{"compound": "SrNiO3", "space_group": "Pm-3m", "system": "Mg(Ni) defect, 1 in 8", "method": "PBEsol", "remark": "doubtful", "ΔE_sub [eV]": -3.14}
{"compound": "famatinite-type Cu3AsSe4", "system": "Be(Cu) defect (site 1 of 2), 1 in 12", "method": "MACE-MPA-0 (machine-learned potential)", "ΔE_sub [eV]": -0.82}
{"compound": "ordered Hg0.25Zn0.75Se0.5Te0.5", "space_group": "P3m1", "system": "In(Zn) defect (next to 4 Se), 1 in 12", "method": "r2SCAN", "ΔE_sub [eV]": 0.95}
{"compound": "β′-MoO3", "space_group": "P21/c", "system": "Te substituting for Mo (site 1 of 2), 1 in 8", "method": "AM05", "remark": "doubtful: it includes the strain energy of another functional's geometry", "ΔE_sub [eV]": 4.78}
{"compound": "Ga2SeTe2", "space_group": "Cm", "system": "Bi(Te) defect, 1 in 14", "method": "optB88-vdW", "remark": "doubtful: it includes the strain energy of another functional's geometry", "ΔE_sub [eV]": 1.12}
{"compound": "Pb3O4", "space_group": "P42/mbc", "system": "As(Pb) defect (6-fold site), 1 in 12", "method": "LDA", "remark": "doubtful: it includes the strain energy of another functional's geometry", "ΔE_sub [eV]": -0.41}
{"compound": "α-GeTe", "space_group": "R3m", "system": "Zn substituting for Ge, 1 in 16", "method": "PBEsol", "ΔE_sub [eV]": 0.01}
{"compound": "V5MnSi2", "space_group": "P-4m2", "system": "As(Si) defect, 1 in 8", "method": "BEEF-vdW", "remark": "doubtful: it includes the strain energy of another functional's geometry", "ΔE_sub [eV]": 0.28}
{"compound": "Ag3PSe4", "space_group": "P-43n", "system": "Si(P) defect, 1 in 4", "method": "LAK", "remark": "doubtful: it includes the strain energy of another functional's geometry", "ΔE_sub [eV]": -0.84}
{"compound": "Rh2Pd", "space_group": "P-3m1", "system": "Ag(Pd) defect, 1 in 9", "method": "PBEsol", "ΔE_sub [eV]": 0.46}
{"compound": "Ta4Nb5", "space_group": "P-3m1", "system": "Pb(Ta) defect (next to 8 Nb), 1 in 16", "method": "HSE06", "remark": "doubtful: it includes the strain energy of another functional's geometry", "ΔE_sub [eV]": 0.13}
{"compound": "Ni3ZnAl2", "space_group": "P4/mmm", "system": "Cu substituting for Al, 1 in 8", "method": "r2SCAN", "ΔE_sub [eV]": 1.33}
{"compound": "Rh4CuZnGa2", "space_group": "P4/mmm", "system": "In(Ga) defect (site 2 of 2), 1 in 8", "method": "PET-OMAD-S (machine-learned potential)", "ΔE_sub [eV]": 0.97}
{"compound": "ordered AlAs0.75Sb0.25", "space_group": "I-42m", "system": "P(As) defect (site 1 of 2), 1 in 15", "method": "r2SCAN", "ΔE_sub [eV]": -0.12}
{"compound": "Hf2TiInN", "space_group": "P4/mmm", "system": "Mo(Ti) defect, 1 in 6", "method": "PBEsol", "ΔE_sub [eV]": 1.21}
{"compound": "Ti4W4C5", "space_group": "R3m", "system": "P(C) defect (site 2 of 3), 1 in 10", "method": "LDA", "remark": "doubtful: it includes the strain energy of another functional's geometry", "ΔE_sub [eV]": 1.87}